Simulation summary

compound	symmetry	method	CIE 1976 lightness	colour parameter a*	colour coordinate b*	CIELAB chroma C*
Sr3NiIn3Ge2	P-62m, No. 189	r²SCAN	79	1	6	6
ZrPt5Sb	P4/mmm, No. 123	r²SCAN	83	-4	-4	5